Relaxed structures from a DFT study of Ag on Pt's site at the 1/2⟨110⟩ edge dislocation in Pt (Fm-3m)

They can include metastable forms and reference structures, such as a clean host or a free molecule. Learned potentials proposed many of the starting structures, and made any amorphous part.

The host alone in the perfect supercell (Pt288), relaxed in PBEsol:
288
Lattice="22.173 0 0 11.0865 20.3671 0 0 0 9.6012" pbc="T T T"
Pt 0 0 0
Pt 2.772 0 0
Pt 5.543 0 0
Pt 8.315 0 0
Pt 11.087 0 0
Pt 13.858 0 0
Pt 16.63 0 0
Pt 19.401 0 0
Pt 5.543 6.789 0
Pt 8.315 6.789 0
Pt 11.087 6.789 0
Pt 13.858 6.789 0
Pt 16.63 6.789 0
Pt 19.401 6.789 0
Pt 22.173 6.789 0
Pt 24.945 6.789 0
Pt 8.315 13.578 0
Pt 11.087 13.578 0
Pt 13.858 13.578 0
Pt 16.63 13.578 0
Pt 19.401 13.578 0
Pt 22.173 13.578 0
Pt 24.945 13.578 0
Pt 27.716 13.578 0
Pt 1.386 2.263 0.8
Pt 4.157 2.263 0.8
Pt 6.929 2.263 0.8
Pt 9.701 2.263 0.8
Pt 12.472 2.263 0.8
Pt 15.244 2.263 0.8
Pt 18.015 2.263 0.8
Pt 20.787 2.263 0.8
Pt 6.929 9.052 0.8
Pt 9.701 9.052 0.8
Pt 12.472 9.052 0.8
Pt 15.244 9.052 0.8
Pt 18.015 9.052 0.8
Pt 20.787 9.052 0.8
Pt 23.559 9.052 0.8
Pt 26.33 9.052 0.8
Pt 9.701 15.841 0.8
Pt 12.472 15.841 0.8
Pt 15.244 15.841 0.8
Pt 18.015 15.841 0.8
Pt 20.787 15.841 0.8
Pt 23.559 15.841 0.8
Pt 26.33 15.841 0.8
Pt 29.102 15.841 0.8
Pt 2.772 4.526 1.6
Pt 5.543 4.526 1.6
Pt 8.315 4.526 1.6
Pt 11.086 4.526 1.6
Pt 13.858 4.526 1.6
Pt 16.63 4.526 1.6
Pt 19.401 4.526 1.6
Pt 22.173 4.526 1.6
Pt 8.315 11.315 1.6
Pt 11.087 11.315 1.6
Pt 13.858 11.315 1.6
Pt 16.63 11.315 1.6
Pt 19.401 11.315 1.6
Pt 22.173 11.315 1.6
Pt 24.945 11.315 1.6
Pt 27.716 11.315 1.6
Pt 11.087 18.104 1.6
Pt 13.858 18.104 1.6
Pt 16.63 18.104 1.6
Pt 19.401 18.104 1.6
Pt 22.173 18.104 1.6
Pt 24.945 18.104 1.6
Pt 27.716 18.104 1.6
Pt 30.488 18.104 1.6
Pt 1.386 0 2.4
Pt 4.157 0 2.4
Pt 6.929 0 2.4
Pt 9.701 0 2.4
Pt 12.472 0 2.4
Pt 15.244 0 2.4
Pt 18.015 0 2.4
Pt 20.787 0 2.4
Pt 4.157 6.789 2.4
Pt 6.929 6.789 2.4
Pt 9.701 6.789 2.4
Pt 12.472 6.789 2.4
Pt 15.244 6.789 2.4
Pt 18.015 6.789 2.4
Pt 20.787 6.789 2.4
Pt 23.559 6.789 2.4
Pt 9.701 13.578 2.4
Pt 12.472 13.578 2.4
Pt 15.244 13.578 2.4
Pt 18.015 13.578 2.4
Pt 20.787 13.578 2.4
Pt 23.559 13.578 2.4
Pt 26.33 13.578 2.4
Pt 29.102 13.578 2.4
Pt 2.772 2.263 3.2
Pt 5.543 2.263 3.2
Pt 8.315 2.263 3.2
Pt 11.087 2.263 3.2
Pt 13.858 2.263 3.2
Pt 16.63 2.263 3.2
Pt 19.401 2.263 3.2
Pt 22.173 2.263 3.2
Pt 5.543 9.052 3.2
Pt 8.315 9.052 3.2
Pt 11.087 9.052 3.2
Pt 13.858 9.052 3.2
Pt 16.63 9.052 3.2
Pt 19.401 9.052 3.2
Pt 22.173 9.052 3.2
Pt 24.945 9.052 3.2
Pt 11.087 15.841 3.2
Pt 13.858 15.841 3.2
Pt 16.63 15.841 3.2
Pt 19.401 15.841 3.2
Pt 22.173 15.841 3.2
Pt 24.945 15.841 3.2
Pt 27.716 15.841 3.2
Pt 30.488 15.841 3.2
Pt 4.157 4.526 4
Pt 6.929 4.526 4
Pt 9.701 4.526 4
Pt 12.472 4.526 4
Pt 15.244 4.526 4
Pt 18.015 4.526 4
Pt 20.787 4.526 4
Pt 23.559 4.526 4
Pt 6.929 11.315 4
Pt 9.701 11.315 4
Pt 12.472 11.315 4
Pt 15.244 11.315 4
Pt 18.015 11.315 4
Pt 20.787 11.315 4
Pt 23.559 11.315 4
Pt 26.33 11.315 4
Pt 12.472 18.104 4
Pt 15.244 18.104 4
Pt 18.015 18.104 4
Pt 20.787 18.104 4
Pt 23.559 18.104 4
Pt 26.33 18.104 4
Pt 29.102 18.104 4
Pt 31.874 18.104 4
Pt 0 0 4.801
Pt 2.772 0 4.801
Pt 5.543 0 4.801
Pt 8.315 0 4.801
Pt 11.087 0 4.801
Pt 13.858 0 4.801
Pt 16.63 0 4.801
Pt 19.401 0 4.801
Pt 5.543 6.789 4.801
Pt 8.315 6.789 4.801
Pt 11.087 6.789 4.801
Pt 13.858 6.789 4.801
Pt 16.63 6.789 4.801
Pt 19.401 6.789 4.801
Pt 22.173 6.789 4.801
Pt 24.945 6.789 4.801
Pt 8.315 13.578 4.801
Pt 11.087 13.578 4.801
Pt 13.858 13.578 4.801
Pt 16.63 13.578 4.801
Pt 19.401 13.578 4.801
Pt 22.173 13.578 4.801
Pt 24.945 13.578 4.801
Pt 27.716 13.578 4.801
Pt 1.386 2.263 5.601
Pt 4.157 2.263 5.601
Pt 6.929 2.263 5.601
Pt 9.701 2.263 5.601
Pt 12.472 2.263 5.601
Pt 15.244 2.263 5.601
Pt 18.015 2.263 5.601
Pt 20.787 2.263 5.601
Pt 6.929 9.052 5.601
Pt 9.701 9.052 5.601
Pt 12.472 9.052 5.601
Pt 15.244 9.052 5.601
Pt 18.015 9.052 5.601
Pt 20.787 9.052 5.601
Pt 23.559 9.052 5.601
Pt 26.33 9.052 5.601
Pt 9.701 15.841 5.601
Pt 12.472 15.841 5.601
Pt 15.244 15.841 5.601
Pt 18.015 15.841 5.601
Pt 20.787 15.841 5.601
Pt 23.559 15.841 5.601
Pt 26.33 15.841 5.601
Pt 29.102 15.841 5.601
Pt 2.772 4.526 6.401
Pt 5.543 4.526 6.401
Pt 8.315 4.526 6.401
Pt 11.086 4.526 6.401
Pt 13.858 4.526 6.401
Pt 16.63 4.526 6.401
Pt 19.401 4.526 6.401
Pt 22.173 4.526 6.401
Pt 8.315 11.315 6.401
Pt 11.087 11.315 6.401
Pt 13.858 11.315 6.401
Pt 16.63 11.315 6.401
Pt 19.401 11.315 6.401
Pt 22.173 11.315 6.401
Pt 24.945 11.315 6.401
Pt 27.716 11.315 6.401
Pt 11.087 18.104 6.401
Pt 13.858 18.104 6.401
Pt 16.63 18.104 6.401
Pt 19.401 18.104 6.401
Pt 22.173 18.104 6.401
Pt 24.945 18.104 6.401
Pt 27.716 18.104 6.401
Pt 30.488 18.104 6.401
Pt 1.386 0 7.201
Pt 4.157 0 7.201
Pt 6.929 0 7.201
Pt 9.701 0 7.201
Pt 12.472 0 7.201
Pt 15.244 0 7.201
Pt 18.015 0 7.201
Pt 20.787 0 7.201
Pt 4.157 6.789 7.201
Pt 6.929 6.789 7.201
Pt 9.701 6.789 7.201
Pt 12.472 6.789 7.201
Pt 15.244 6.789 7.201
Pt 18.015 6.789 7.201
Pt 20.787 6.789 7.201
Pt 23.559 6.789 7.201
Pt 9.701 13.578 7.201
Pt 12.472 13.578 7.201
Pt 15.244 13.578 7.201
Pt 18.015 13.578 7.201
Pt 20.787 13.578 7.201
Pt 23.559 13.578 7.201
Pt 26.33 13.578 7.201
Pt 29.102 13.578 7.201
Pt 2.772 2.263 8.001
Pt 5.543 2.263 8.001
Pt 8.315 2.263 8.001
Pt 11.087 2.263 8.001
Pt 13.858 2.263 8.001
Pt 16.63 2.263 8.001
Pt 19.401 2.263 8.001
Pt 22.173 2.263 8.001
Pt 5.543 9.052 8.001
Pt 8.315 9.052 8.001
Pt 11.087 9.052 8.001
Pt 13.858 9.052 8.001
Pt 16.63 9.052 8.001
Pt 19.401 9.052 8.001
Pt 22.173 9.052 8.001
Pt 24.945 9.052 8.001
Pt 11.087 15.841 8.001
Pt 13.858 15.841 8.001
Pt 16.63 15.841 8.001
Pt 19.401 15.841 8.001
Pt 22.173 15.841 8.001
Pt 24.945 15.841 8.001
Pt 27.716 15.841 8.001
Pt 30.488 15.841 8.001
Pt 4.157 4.526 8.801
Pt 6.929 4.526 8.801
Pt 9.701 4.526 8.801
Pt 12.472 4.526 8.801
Pt 15.244 4.526 8.801
Pt 18.015 4.526 8.801
Pt 20.787 4.526 8.801
Pt 23.559 4.526 8.801
Pt 6.929 11.315 8.801
Pt 9.701 11.315 8.801
Pt 12.472 11.315 8.801
Pt 15.244 11.315 8.801
Pt 18.015 11.315 8.801
Pt 20.787 11.315 8.801
Pt 23.559 11.315 8.801
Pt 26.33 11.315 8.801
Pt 12.472 18.104 8.801
Pt 15.244 18.104 8.801
Pt 18.015 18.104 8.801
Pt 20.787 18.104 8.801
Pt 23.559 18.104 8.801
Pt 26.33 18.104 8.801
Pt 29.102 18.104 8.801
Pt 31.874 18.104 8.801

The defect in the perfect supercell (AgPt287), relaxed in PBEsol with the first 48 atoms held:
288
Lattice="22.173 0 0 11.0865 20.3671 0 0 0 9.6012" pbc="T T T"
Pt 5.543 6.789 0
Pt 8.315 6.789 0
Pt 11.087 6.789 0
Pt 13.858 6.789 0
Pt 9.701 2.263 0.8
Pt 18.016 9.052 0.8
Pt 20.787 9.052 0.8
Pt 23.559 9.052 0.8
Pt 20.787 15.841 0.8
Pt 8.315 4.526 1.6
Pt 11.087 4.526 1.6
Pt 19.401 11.315 1.6
Pt 22.173 11.315 1.6
Pt 9.701 0 2.4
Pt 6.929 6.789 2.4
Pt 9.701 6.789 2.4
Pt 12.472 6.789 2.4
Pt 20.787 13.578 2.4
Pt 16.63 9.052 3.2
Pt 19.401 9.052 3.2
Pt 22.173 9.052 3.2
Pt 24.945 9.052 3.2
Pt 9.701 4.526 4.001
Pt 20.787 11.315 4.001
Pt 5.543 6.789 4.801
Pt 8.315 6.789 4.801
Pt 11.087 6.789 4.801
Pt 13.858 6.789 4.801
Pt 9.701 2.263 5.601
Pt 18.016 9.052 5.601
Pt 20.787 9.052 5.601
Pt 23.559 9.052 5.601
Pt 20.787 15.841 5.601
Pt 8.315 4.526 6.401
Pt 11.087 4.526 6.401
Pt 19.401 11.315 6.401
Pt 22.173 11.315 6.401
Pt 9.701 0 7.201
Pt 6.929 6.789 7.201
Pt 9.701 6.789 7.201
Pt 12.472 6.789 7.201
Pt 20.787 13.578 7.201
Pt 16.63 9.052 8.001
Pt 19.401 9.052 8.001
Pt 22.173 9.052 8.001
Pt 24.945 9.052 8.001
Pt 9.701 4.526 8.801
Pt 20.787 11.315 8.801
Pt 0.006 0.009 -0.001
Pt 5.546 0.002 0
Pt 8.316 0.001 0.001
Pt 11.086 0.001 0.001
Pt 13.857 0.001 0
Pt 16.629 6.791 -0.001
Pt 8.316 13.58 0.001
Pt 11.086 13.579 0.001
Pt 16.629 13.578 0
Pt 19.401 13.578 0
Pt 22.173 13.578 0
Pt 24.946 13.578 0
Pt 27.719 13.579 -0.001
Pt 1.395 2.277 0.802
Pt 4.16 2.264 0.8
Pt 6.929 2.264 0.8
Pt 12.473 2.263 0.8
Pt 15.243 2.263 0.799
Pt 18.008 2.277 0.802
Pt 20.788 2.262 0.795
Pt 6.929 9.052 0.801
Pt 9.701 9.052 0.801
Pt 12.473 9.052 0.8
Pt 15.244 9.053 0.8
Pt 26.331 9.053 0.8
Pt 9.701 15.833 0.806
Pt 12.467 15.847 0.796
Pt 15.244 15.842 0.798
Pt 18.017 15.841 0.799
Pt 23.558 15.841 0.799
Pt 26.331 15.842 0.798
Pt 29.109 15.847 0.796
Pt 2.774 4.53 1.601
Pt 5.545 4.527 1.601
Pt 13.857 4.527 1.6
Pt 16.628 4.53 1.601
Pt 19.402 4.529 1.597
Pt 22.173 4.529 1.597
Pt 8.315 11.314 1.601
Pt 11.087 11.314 1.601
Pt 13.858 11.316 1.6
Pt 16.629 11.316 1.6
Pt 24.945 11.316 1.6
Pt 27.717 11.316 1.601
Pt 11.093 18.105 1.606
Pt 13.861 18.105 1.594
Pt 16.633 18.105 1.599
Pt 19.403 18.105 1.601
Pt 22.172 18.104 1.601
Pt 24.942 18.104 1.599
Pt 27.716 18.104 1.593
Pt 30.486 18.105 1.605
Pt 1.386 0.001 2.395
Pt 4.157 0 2.398
Pt 6.929 0.001 2.401
Pt 12.473 0.001 2.401
Pt 15.246 -0.001 2.397
Pt 18.018 0 2.394
Pt 4.157 6.789 2.4
Pt 15.244 6.789 2.4
Pt 18.015 6.791 2.4
Pt 20.787 6.789 2.4
Pt 23.559 6.791 2.4
Pt 9.701 13.567 2.413
Pt 12.47 13.58 2.4
Pt 15.242 13.58 2.399
Pt 18.015 13.578 2.4
Pt 23.56 13.578 2.4
Pt 26.333 13.58 2.399
Pt 29.105 13.58 2.4
Pt 31.875 20.362 2.391
Pt 2.773 2.264 3.201
Pt 5.543 2.263 3.201
Pt 8.315 2.263 3.201
Pt 11.087 2.263 3.201
Pt 13.859 2.263 3.2
Pt 16.629 2.263 3.2
Pt 19.401 2.262 3.193
Pt 22.174 2.262 3.193
Pt 5.543 9.052 3.2
Pt 8.314 9.051 3.201
Pt 11.087 9.051 3.201
Pt 13.859 9.052 3.2
Pt 11.087 15.844 3.2
Pt 13.858 15.841 3.199
Pt 16.63 15.841 3.199
Pt 19.401 15.841 3.2
Pt 22.173 15.841 3.2
Pt 24.945 15.841 3.199
Pt 27.717 15.841 3.198
Pt 30.488 15.844 3.2
Pt 4.158 4.526 4.002
Pt 6.93 4.526 4.001
Pt 12.472 4.526 4.001
Pt 15.243 4.526 4.001
Pt 18.016 4.526 3.998
Pt 20.787 4.529 3.995
Pt 23.559 4.527 3.998
Pt 6.93 11.315 4.001
Pt 9.701 11.312 4.004
Pt 12.472 11.315 4.001
Pt 15.245 11.315 3.999
Pt 18.016 11.315 4
Pt 23.558 11.315 4
Pt 26.33 11.315 3.998
Pt 12.49 18.104 3.999
Pt 15.249 18.104 3.999
Pt 18.016 18.104 4
Pt 20.788 18.104 4
Pt 23.559 18.104 4
Pt 26.326 18.104 3.999
Pt 29.085 18.104 3.998
Pt 31.874 18.104 3.998
Pt 2.772 0 4.8
Pt 5.543 0 4.801
Pt 8.315 0 4.801
Pt 11.087 0 4.8
Pt 13.859 0 4.8
Pt 16.631 0 4.799
Pt 16.629 6.789 4.801
Pt 19.401 6.79 4.8
Pt 22.174 6.791 4.8
Pt 24.945 6.79 4.801
Pt 8.315 13.579 4.805
Pt 11.088 13.579 4.805
Pt 13.859 13.578 4.798
Pt 16.63 13.578 4.799
Pt 19.401 13.578 4.8
Pt 22.173 13.578 4.8
Pt 24.945 13.578 4.799
Pt 27.715 13.578 4.798
Pt 11.087 20.365 4.797
Pt 30.489 20.364 4.796
Pt 1.383 2.262 5.598
Pt 4.155 2.261 5.601
Pt 6.929 2.263 5.601
Pt 12.474 2.263 5.601
Pt 15.247 2.261 5.6
Pt 18.019 2.261 5.598
Pt 20.787 2.275 5.585
Pt 6.929 9.05 5.601
Pt 9.701 9.053 5.6
Pt 12.473 9.05 5.6
Pt 15.244 9.052 5.601
Pt 26.331 9.053 5.601
Pt 9.701 15.847 5.606
Pt 12.471 15.841 5.603
Pt 15.243 15.842 5.601
Pt 18.015 15.841 5.599
Pt 23.559 15.84 5.599
Pt 26.332 15.841 5.601
Pt 29.103 15.84 5.603
Pt 2.771 4.525 6.399
Pt 5.543 4.525 6.401
Pt 13.859 4.525 6.401
Pt 16.631 4.525 6.399
Pt 19.401 4.527 6.398
Pt 22.173 4.527 6.399
Pt 8.315 11.312 6.403
Pt 11.087 11.312 6.403
Pt 13.861 11.311 6.399
Pt 16.631 11.314 6.4
Pt 24.943 11.315 6.4
Pt 27.714 11.311 6.399
Pt 11.09 18.103 6.392
Pt 13.86 18.104 6.404
Pt 16.633 18.104 6.4
Pt 19.403 18.104 6.399
Pt 22.172 18.104 6.399
Pt 24.942 18.103 6.4
Pt 27.715 18.104 6.404
Pt 30.483 18.103 6.391
Pt 4.158 -0.001 7.201
Pt 6.931 0.001 7.201
Pt 12.472 0 7.201
Pt 15.245 -0.001 7.2
Pt 20.788 0.008 7.19
Pt 4.157 6.788 7.201
Pt 15.244 6.788 7.2
Pt 18.015 6.789 7.2
Pt 20.787 6.789 7.199
Pt 23.559 6.789 7.2
Pt 9.701 13.579 7.203
Pt 12.481 13.565 7.196
Pt 15.246 13.578 7.2
Pt 18.015 13.578 7.2
Pt 23.559 13.577 7.2
Pt 26.329 13.577 7.2
Pt 29.094 13.564 7.196
Pt 12.467 20.361 7.201
Pt 29.108 20.362 7.201
Pt 2.77 2.262 8
Pt 5.543 2.263 8
Pt 8.315 2.264 8.001
Pt 11.087 2.263 8.001
Pt 13.86 2.263 8
Pt 16.632 2.262 8
Pt 19.402 2.262 7.997
Pt 22.172 2.261 7.997
Pt 5.543 9.051 8.002
Pt 8.315 9.051 8.002
Pt 11.086 9.051 8.002
Pt 13.859 9.05 8.001
Pt 11.092 15.832 7.998
Pt 13.858 15.841 8.002
Pt 16.632 15.84 8
Pt 19.402 15.84 8
Pt 22.172 15.84 8
Pt 24.942 15.839 7.999
Pt 27.717 15.841 8.002
Pt 30.483 15.832 7.998
Pt 4.157 4.526 8.801
Pt 6.929 4.526 8.801
Pt 12.473 4.526 8.8
Pt 15.245 4.526 8.801
Pt 18.016 4.528 8.798
Pt 20.787 4.525 8.798
Pt 23.559 4.528 8.798
Pt 6.929 11.313 8.803
Pt 9.701 11.316 8.803
Pt 12.473 11.313 8.802
Pt 15.244 11.315 8.8
Pt 18.015 11.315 8.801
Pt 23.559 11.315 8.801
Pt 26.331 11.315 8.8
Pt 12.482 18.105 8.8
Pt 15.26 18.104 8.8
Pt 18.023 18.104 8.8
Pt 20.788 18.104 8.801
Pt 23.552 18.104 8.801
Pt 26.315 18.104 8.8
Pt 29.094 18.104 8.798
Ag 31.874 18.104 8.799
Pt 2.772 0 9.598
Pt 16.631 0 9.597
Pt 19.397 0.009 9.6
Pt 19.401 6.79 9.6
Pt 22.173 6.79 9.6
Pt 24.945 6.791 9.6
Pt 13.856 13.579 9.6
